rock-salt BaSe in Fm-3m, (110) surface, 11.6 Å film by HSE06@PBE => calculated band gap E$_g$ 2.36 eV [measured: bulk BaSe (Fm-3m): band gap = 3.7 eV]
HfO$_2$ (hafnium oxide) in P4$_2$/nmc, (100) facet, 8.9 Å thick film by LDA => calculated band gap E$_g$ 3.20 eV [measured: bulk HfO2 (phase not stated): band gap = 5.6 eV]
Fe-Co-Ni compound Fe$_2$CoNi in P4/mmm, (110) facet, 8.1 Å thick film by WC => calculated band gap E$_g$ 0.00 eV
α-Ga2O3 in R-3c by HSE06@PBE => calculated band gap E$_g$ 4.43 eV [measured: band gap = 5.1 eV (α, corundum)]
YAlSi (yttrium aluminum silicide) in Cmcm, (110) facet, 7.4 Å thick film by PBEsol => calculated band gap E$_g$ 0.00 eV
Cd$_2$ZnTe$_3$ (cadmium zinc telluride) in Cmc2$_1$, (110) facet, 4.4 Å thick film by HSE06@PBE => calculated band gap E$_g$ 3.17 eV
Ag$_2$S (silver sulfide) in Cmcm, (010) facet, 7.4 Å thick film by PBE => calculated band gap E$_g$ 1.85 eV [measured: bulk Ag2S (monoclinic, P21/c): band gap = 1.0 eV]
ordered Al$_{0.75}$In$_{0.25}$As$_{0.25}$Sb$_{0.75}$(11$\bar{2}$0) in R3m, 8.7 Å thick film by HSEsol => calculated band gap E$_g$ 0.90 eV